{"compound": "surface-fluorinated beta-Ga2O3(010) with a rearranged structure and terminal and bridging F, after adsorption of 1.5 × 10¹⁴ HF molecules/cm²", "system": "removal of one surface atom as GaF3(g), 1.37 nm² cell", "method": "r²SCAN+rVV10", "remark": "not checked against measurements; a rebuilt layer, which a real surface needn't reach; an upper bound", "removal energy at the easiest site found, with any ligands taken from the surface [eV]": 4.31}
{"compound": "Si(100)-p(2×2) + 6.8 F/nm², adsorbed on the bare buckled-dimer surface", "system": "removal of one surface atom as SiF2(g), 1.18 nm² cell", "method": "RPBE//r²SCAN+rVV10", "remark": "not checked against measurements; an upper bound", "removal energy at the easiest site found, with any ligands taken from the surface [eV]": 3.71}
{"compound": "diamond(100) slab with F surface coverage of 23.7 atoms per square nanometre, built from the bare (2×1) surface with symmetric dimers", "system": "removal of one surface atom as CF3(g), 1.01 nm² cell", "method": "r²SCAN+rVV10", "remark": "not checked against measurements; a rebuilt layer, which a real surface needn't reach; an upper bound; r2SCAN+rVV10's magnetism here may be an artefact", "removal energy at the easiest site found, with any ligands taken from the surface [eV]": 3.47}
{"compound": "Ge(100)-p(2×2) + 6.3 F/nm², adsorbed on the bare buckled-dimer surface", "system": "removal of one surface atom as GeF4(g), 1.28 nm² cell", "method": "rev-vdW-DF2//r²SCAN+rVV10", "remark": "not checked against measurements; an upper bound", "removal energy at the easiest site found, with any ligands taken from the surface [eV]": 2.97}
{"compound": "initially bare Al(111), after adsorbing 29.0 F per nm²", "system": "removal of one surface atom as AlF3(g), 0.83 nm² cell", "method": "RPBE//r²SCAN+rVV10", "remark": "not checked against measurements; a rebuilt layer, which a real surface needn't reach; an upper bound", "removal energy at the easiest site found, with any ligands taken from the surface [eV]": 3.78}
{"compound": "F adsorbed on clean RuAl(110), coverage 23.9 nm⁻²", "system": "removal of one surface atom as AlF3(g), 1.00 nm² cell", "method": "rev-vdW-DF2//r²SCAN+rVV10", "remark": "not checked against measurements; a rebuilt layer, which a real surface needn't reach; an upper bound; r2SCAN+rVV10's magnetism here may be an artefact", "removal energy at the easiest site found, with any ligands taken from the surface [eV]": 2.87}
{"compound": "bare Pt(110) following chlorine adsorption, 4.6 × 10¹⁴ cm⁻² Cl added", "system": "removal of one surface atom as PtCl2(g), 0.87 nm² cell", "method": "RPBE//r²SCAN+rVV10", "remark": "not checked against measurements; an upper bound; its electronic state is in doubt; r2SCAN+rVV10's magnetism here may be an artefact", "removal energy at the easiest site found, with any ligands taken from the surface [eV]": 3.30}
{"compound": "fluorinated wz-ZnO(0001) (initially 5.6 μ-F/nm²) with 3.7 O/nm² replaced at 2 F per O", "system": "removal of one surface atom as ZnF2(g), 1.08 nm² cell", "method": "HSE06//r²SCAN+rVV10", "remark": "not checked against measurements; an upper bound; the polar slab has an unscreened field", "removal energy at the easiest site found, with any ligands taken from the surface [eV]": 2.95}
{"compound": "H adsorbed on clean InP(110), coverage 10.9 nm⁻²", "system": "removal of one surface atom as PH3(g), 1.47 nm² cell", "method": "HSE06//r²SCAN+rVV10", "remark": "not checked against measurements; a rebuilt layer, which a real surface needn't reach; an upper bound", "removal energy at the easiest site found, with any ligands taken from the surface [eV]": 0.72}
{"compound": "β-Si3N4(0001) with 6.0 NH2 and 6.0 NH per nm², after adsorbing 1.3 HF per nm²", "system": "removal of one surface atom as NH3(g), 1.50 nm² cell", "method": "r²SCAN+rVV10", "remark": "not checked against measurements; an upper bound", "removal energy at the easiest site found, with any ligands taken from the surface [eV]": 0.47}
{"compound": "restructured a-InGaZnO4 with OH groups after adsorption of 6.9 HF molecules per nm²", "system": "removal of one surface atom as ZnF2(g), 1.16 nm² cell", "method": "rev-vdW-DF2//r²SCAN+rVV10", "remark": "not checked against measurements; a rebuilt layer, which a real surface needn't reach; an upper bound; one patch of a glass that a learned potential made", "removal energy at the easiest site found, with any ligands taken from the surface [eV]": 2.64}
{"compound": "fluorinated rutile SnO2(110) surface (4.7 terminal and 4.7 bridging F per nm²) after adsorption of 1.6 HF per nm²", "system": "removal of one surface atom as SnF4(g), 1.29 nm² cell", "method": "r²SCAN+rVV10", "remark": "not checked against measurements; an upper bound; sensitive to the slab's thickness", "removal energy at the easiest site found, with any ligands taken from the surface [eV]": 4.27}
{"compound": "bare Cu(110) following oxygen adsorption, 11.2 × 10¹⁴ cm⁻² O added", "system": "removal of one surface atom as Cu(g), 0.72 nm² cell", "method": "RPBE//r²SCAN+rVV10", "remark": "not checked against measurements; a rebuilt layer, which a real surface needn't reach; an upper bound; r2SCAN+rVV10's magnetism here may be an artefact", "removal energy at the easiest site found, with any ligands taken from the surface [eV]": 3.48}
{"compound": "Si0.5Ge0.5(100), with OH on each dimer's Si and H on its Ge, on alternate sides of the row, after replacing 3.3 OH per nm² by F", "system": "removal of one surface atom as SiF(g), 1.23 nm² cell", "method": "RPBE//r²SCAN+rVV10", "remark": "not checked against measurements; an upper bound; one random arrangement of the alloy", "removal energy at the easiest site found, with any ligands taken from the surface [eV]": 4.54}
{"compound": "initially bare AlN(10-10), after adsorbing 13.0 H per nm²", "system": "removal of one surface atom as NH3(g), 0.93 nm² cell", "method": "r²SCAN+rVV10", "remark": "not checked against measurements; an upper bound", "removal energy at the easiest site found, with any ligands taken from the surface [eV]": 6.06}
{"compound": "hydroxylated (-111) surface of monoclinic HfO2 (2.3 μ1-OH and 2.3 bridging OH per nm²) with 1.5 HCl per nm² adsorbed", "system": "removal of one surface atom as H2O(g), 1.31 nm² cell", "method": "RPBE//r²SCAN+rVV10", "remark": "not checked against measurements; an upper bound", "removal energy at the easiest site found, with any ligands taken from the surface [eV]": 0.73}